Simulation summary

r²SCAN gives a Ga atom (neighbours O at 1.83, 1.84 and 1.85 Å; H at 1.59 Å; nearest metal Zn at 2.96 Å; 1.59 Å from the defect) at an O vacancy holding one H (charge -1; as H on metal; the missing O was bonded to 1 In, 2 Ga and 1 Zn; nearest metals Ga at 1.9 Å, Ga at 2.2 Å, In at 2.3 Å, Ga at 2.9 Å and Zn at 3.0 Å) in amorphous InGaZnO4 of low density (4.75 g/cm³) (remark: such values missed their lab check; a learned potential made the glass; metals trap two of the electrons, and in HSE06 such forms are almost never as stable as charge +1) a C_Q(⁷¹Ga) of 8.1 MHz and an asymmetry parameter η of the electric field gradient tensor of 0.25.